{"compound": "surface reaction SiH4(ads) + Cl(ads) → SiH3(ads) + HCl(ads) on Si-terminated PtSi(011) (lattice parameters b < a < c)", "method": "RPBE//rev-vdW-DF2", "remark": "a lower path, on which other bonds change too, may exist", "activation energy relative to the separately adsorbed reactants [eV]": 1.52}
{"compound": "aqueous Si(OSiH3)F2-OSiH3 + H3PO4 + H3O⁺ reaction (Si–O cleavage, SiO2 cluster model)", "system": "1 M pre-complexed etchant, +3 explicit H2O, associative route", "method": "PBE0-D3(BJ)/SMD//B3LYP-D4", "remark": "this method missed its lab check; the change with temperature is unreliable", "log10(k_Eyring/s⁻¹) per bond at 80 °C with 1 mol/L pre-associated etchant": 1.8, "log10(k_Eyring/s⁻¹) per bond at 160 °C with 1 mol/L pre-associated etchant": 2.0}
{"compound": "product complex of the gas-phase reaction Hf(CH3O)3Cp + HOSiH2OSiH2OH → Hf(OSiH2OSiH2OH)(CH3O)3 + CpH", "system": "singlet; path: direct proton transfer from the second OH; second reactant: a molecular model of a pair of neighbouring silanols; surface modeled: silica", "method": "ωB97X-D3(BJ)", "r_Hf–O (bond formed during the reaction) [Å]": 2.00, "Mayer bond order for the hafnium–oxygen bond established in the course of the reaction": 0.84, "r_H–C (bond formed during the reaction) [Å]": 1.10, "Mayer bond order for the hydrogen–carbon bond established in the course of the reaction": 0.91, "r_H–O (bond formed during the reaction) [Å]": 0.98, "Mayer bond order for the hydrogen–oxygen bond established in the course of the reaction": 0.85}
{"compound": "P in place of one Rh atom 0.5 Å below the Si-terminated MnP-type RhSi(011) surface", "system": "axes b < a < c, P relaxes off the site", "method": "rev-vdW-DF2", "z(P) − z(top atoms of clean surface) [Å]": 0.57, "P off-centering distance [Å]": 1.41, "r(P–nearest Si) [Å]": 2.30, "r(P–nearest Rh) [Å]": 2.36, "Bader charge on P [e]": -0.79, "maximum displacement of the host atoms [Å]": 1.08}